Computed values

- C$_5$H$_3$BrN$_2$Te$_2$ in P1, No. 1, under 4 GPa: r²SCAN+D3(BJ) cell volume per atom 13.8 Å^3/atom